HfSnO4 (Pmmm), neutral hafnium vacancy (site 2 of 2), 24-atom host supercell
functional: r2SCAN-L
net spin magnetization integrated over the cell: 4 Bohr magnetons
largest atomic spin magnetic moment: 0.725 Bohr magnetons

LaYAl2O6 (Imm2), neutral aluminum vacancy, 40-atom host supercell
functional: r2SCAN
net spin magnetization integrated over the cell: 3 Bohr magnetons
largest atomic spin magnetic moment: 0.471 Bohr magnetons

K4Na2AsBi (P-6m2), selenium-for-bismuth substitution, 1/4 substitution
functional: PBEsol
remark: doubtful
net spin magnetization integrated over the cell: 0.247 Bohr magnetons
largest atomic spin magnetic moment: 0.003 Bohr magnetons

Cs5CuBi2 (R-3m), neutral bismuth-on-copper antisite, 32-atom host supercell
functional: PBEsol
remark: doubtful
net spin magnetization integrated over the cell: 0.239 Bohr magnetons
largest atomic spin magnetic moment: 0.036 Bohr magnetons

SrSn2Se3 (P-3m1), As substituting for Se (next to 6 Sn), 1 in 12
functional: LDA
remark: doubtful
net spin magnetization integrated over the cell: 0.019 Bohr magnetons
largest atomic spin magnetic moment: 0.002 Bohr magnetons

Al4CO4 (Cmc21), Ni substituting for Al (site 2 of 3), 1 in 24
functional: MGGAC
net spin magnetization integrated over the cell: 3.014 Bohr magnetons
largest atomic spin magnetic moment: 1.967 Bohr magnetons

dinickel orthosilicate (Fd-3m), scandium-for-nickel substitution, 1/16 substitution
functional: r2SCAN
net spin magnetization integrated over the cell: 29 Bohr magnetons
largest atomic spin magnetic moment: 1.672 Bohr magnetons

Cs2NaInH6 (Fm-3m), neutral Cs vacancy, 40-atom cell
functional: HSE06
remark: doubtful
net spin magnetization integrated over the cell: 0.250 Bohr magnetons
largest atomic spin magnetic moment: 0.005 Bohr magnetons

HgTe (P3221), Mo substituting for Hg, 1 in 12
functional: r2SCAN
remark: doubtful: the moment doesn't fit the electron count, so bands are partly filled on this k-mesh
net spin magnetization integrated over the cell: 2.231 Bohr magnetons
largest atomic spin magnetic moment: 2.131 Bohr magnetons

Mn2Rh6B (Fm-3m), neutral boron self-interstitial, 36-atom host supercell
functional: HISS
remark: doubtful
net spin magnetization integrated over the cell: 37.41 Bohr magnetons

Ge3Sn2SiN8 (Pm), aluminum-for-tin substitution (site 1 of 2), 1/4 substitution
functional: r2SCAN
net spin magnetization integrated over the cell: 1 Bohr magnetons
largest atomic spin magnetic moment: 0.178 Bohr magnetons

ordered TlTe0.5S1.5 (Pnma), zinc-for-thallium substitution, 1/8 substitution
functional: TASK
remark: doubtful
net spin magnetization integrated over the cell: 0.340 Bohr magnetons
largest atomic spin magnetic moment: 0.127 Bohr magnetons

ScNiAlO4 (Imma), neutral scandium-on-nickel antisite, 28-atom host supercell
functional: PBEsol
remark: not the ground state
net spin magnetization integrated over the cell: 5 Bohr magnetons
largest atomic spin magnetic moment: 1.436 Bohr magnetons

MgInBr3 (Pnma), tellurium-for-bromine substitution (1-fold site), doped with 8.33% tellurium
functional: WC
remark: doubtful
net spin magnetization integrated over the cell: 0.401 Bohr magnetons
largest atomic spin magnetic moment: 0.245 Bohr magnetons

silver(I) tricyanomethanide (Ima2), mercury-for-silver substitution, 1/4 substitution
functional: LDA
remark: doubtful
net spin magnetization integrated over the cell: 0.313 Bohr magnetons
largest atomic spin magnetic moment: 0.163 Bohr magnetons

Ba2H3Br (P-3m1), O substituting for H (12-fold site), 16.7% O
functional: r2SCAN
net spin magnetization integrated over the cell: 0.959 Bohr magnetons
largest atomic spin magnetic moment: 0.541 Bohr magnetons

6H-Ba3CaRu2O9, chlorine-for-oxygen substitution (next to 1 Ru), 1/18 substitution
functional: WC
remark: not the ground state
net spin magnetization integrated over the cell: 7 Bohr magnetons
largest atomic spin magnetic moment: 1.145 Bohr magnetons

LiCu3MnSe4 (P-43m), iron-for-manganese substitution, 1/4 substitution
functional: HSE06
net spin magnetization integrated over the cell: 13 Bohr magnetons
largest atomic spin magnetic moment: 4.067 Bohr magnetons

Sc2VAlO6 (R3), zirconium-for-vanadium substitution, 1/4 substitution
functional: TASK
net spin magnetization integrated over the cell: 7 Bohr magnetons
largest atomic spin magnetic moment: 2.185 Bohr magnetons

pyrite-type magnesium dioxide, sodium-for-magnesium substitution, 1/16 substitution
functional: rev-vdW-DF2
net spin magnetization integrated over the cell: 0.978 Bohr magnetons
largest atomic spin magnetic moment: 0.060 Bohr magnetons

silicon(IV) oxide (C2/m), phosphorus-for-silicon substitution (site 1 of 3), 1/12 substitution
functional: Hartree-Fock
net spin magnetization integrated over the cell: 1 Bohr magnetons
largest atomic spin magnetic moment: 0.136 Bohr magnetons

CsCuSe4 (P212121), neutral Cu vacancy, 48-atom cell
functional: WC
remark: doubtful
net spin magnetization integrated over the cell: 0.005 Bohr magnetons
largest atomic spin magnetic moment: 0.001 Bohr magnetons

Ga3AlAs2Sb2 (P1), neutral Ga-on-As antisite (next to 1 Al and 3 Ga), 32-atom cell
functional: PBEsol
remark: doubtful
net spin magnetization integrated over the cell: 0.466 Bohr magnetons
largest atomic spin magnetic moment: 0.047 Bohr magnetons

W5Cr3N8 (P3m1), titanium-for-chromium substitution (site 1 of 3), doped with 8.33% titanium
functional: HISS
net spin magnetization integrated over the cell: 21.35 Bohr magnetons
largest atomic spin magnetic moment: 2.207 Bohr magnetons